First-principles data

tetragonal C1 Mo1 Ti1 (I41md)
functional: r2SCAN+D3(BJ)-ATM
density of states within about 0.4 eV of the Fermi energy: 0.613 states/eV per atom

LiLa4Ti3O12 (P-1), neutral La-on-Ti antisite (site 2 of 3), 40-atom cell
functional: r2SCAN
density of states within about 0.4 eV of the Fermi energy: 0.141 states/eV per atom
electron spin polarization in an energy window around E_F: 13.03 %
largest local magnetic moment (spin contribution): 0.066 Bohr magnetons

orthorhombic Hf2 Mg3 Ni3 Zr1 (Amm2)
functional: r2SCAN
density of states within about 0.4 eV of the Fermi energy: 0.774 states/eV per atom
ΔE_mix vs. P-62m MgZrNi and P-62m MgHfNi: 0.070 meV per atom

rhombohedral Rh1 S8 Sb3 (R-3m)
functional: HSE06+D3(BJ)
density of states within about 0.4 eV of the Fermi energy: 0.332 states/eV per atom

monoclinic ordered Sn0.125Ge0.875 (C2/m), neutral Ge-site vacancy (V_Ge) (site 2 of 5), supercell of 32 atoms
functional: r2SCAN+rVV10
density of states within about 0.4 eV of the Fermi energy: 0.165 states/eV per atom

orthorhombic Ir2 Ni1 (Pnma)
functional: HSE06
density of states within about 0.4 eV of the Fermi energy: 0.909 states/eV per atom

PdTe5 (P2/m), Mn substituting for Pd, 1 in 4
functional: HSE06
density of states within about 0.4 eV of the Fermi energy: 0.322 states/eV per atom
electron spin polarization in an energy window around E_F: 15.10 %
net μ_spin per cell: 3.864 Bohr magnetons
largest local magnetic moment (spin contribution): 4.376 Bohr magnetons

monoclinic Ag8 Al3 (C2/m), neutral antisite Al on the Ag sublattice (Al_Ag) (site 3 of 4), supercell of 33 atoms
functional: MS1
density of states within about 0.4 eV of the Fermi energy: 0.256 states/eV per atom

MgCdHf2Pt3 (Pm)
functional: r2SCAN+SOC
density of states within about 0.4 eV of the Fermi energy: 0.357 states/eV per atom

W2ReMo2S6Se4 (Cm)
functional: rev-vdW-DF2
density of states within about 0.4 eV of the Fermi energy: 0.367 states/eV per atom
ΔE_mix vs. Cm W2Mo3S6Se4 and Cm W2Re3S6Se4: 20.50 meV per atom

Ga5N2As3 (C2), neutral Ga interstitial, 30-atom cell
functional: PBEsol
density of states within about 0.4 eV of the Fermi energy: 0.109 states/eV per atom

hexagonal Pd1 Sr1 Te1 (P-6m2), neutral antisite Pd on the Te sublattice (Pd_Te) (site 1 of 2), supercell of 36 atoms
functional: HSE06
density of states within about 0.4 eV of the Fermi energy: 0.060 states/eV per atom

L12 Pt3Sn (Pm-3m), substitutional Pb on the Sn site (Pb_Sn), 1 out of 8
functional: r2SCAN
density of states within about 0.4 eV of the Fermi energy: 0.321 states/eV per atom

TiAg2Al9 (P4/mmm), Au substituting for Ag, 1 in 8
functional: r2SCAN+rVV10
density of states within about 0.4 eV of the Fermi energy: 0.388 states/eV per atom

PtCu5 (Cm), neutral Cu-on-Pt antisite, 36-atom cell
functional: optB88-vdW
density of states within about 0.4 eV of the Fermi energy: 0.344 states/eV per atom

rhombohedral Au1 Ir2 Sc4 (R-3m)
functional: PBEsol
density of states within about 0.4 eV of the Fermi energy: 0.566 states/eV per atom

hexagonal Nb5Ge3, neutral O at an interstitial site (O_i), supercell of 32 atoms
functional: HISS
density of states within about 0.4 eV of the Fermi energy: 0.434 states/eV per atom

hexagonal Ge1 Pd1 Ti1 (P-62m), substitutional Hf on the Ti site (Hf_Ti), with 16.7% hafnium
functional: HSE06
density of states within about 0.4 eV of the Fermi energy: 0.321 states/eV per atom

9R-barium ruthenate (R-3m), substitutional Mg on the Ru site (Mg_Ru) (site 2 of 2), 1 out of 6
functional: r2SCAN
remark: doubtful: the average over energy may be far from the value at the Fermi level itself, and can even change the other way
density of states within about 0.4 eV of the Fermi energy: 0.587 states/eV per atom

YbBi2O4Cl (P4/mmm), neutral Yb vacancy, 32-atom cell
functional: r2SCAN
density of states within about 0.4 eV of the Fermi energy: 0.607 states/eV per atom

LaNb2Al4 (I4/mmm)
functional: TM
density of states within about 0.4 eV of the Fermi energy: 0.720 states/eV per atom

monoclinic Mo9 Ni1 Si6 (C2)
functional: LDA
density of states within about 0.4 eV of the Fermi energy: 0.616 states/eV per atom

CaZn4Al2 (I4/mmm)
functional: vdW-DF-cx
density of states within about 0.4 eV of the Fermi energy: 0.397 states/eV per atom

monoclinic Al4 As3 Ga4 N5 (Cm), neutral antisite Ga on the As sublattice (Ga_As) (next to 4 Ga), supercell of 32 atoms
functional: TM
density of states within about 0.4 eV of the Fermi energy: 0.105 states/eV per atom